First-principles data

crystal	symmetry	system	method	cell volume per atom [A^3/atom]
ordered In0.6Ga0.4P0.6As0.4	R3m	at 4 gigapascals	DFT-PBE	24
CoPtNi	P3m1	-	EAM (force field)	12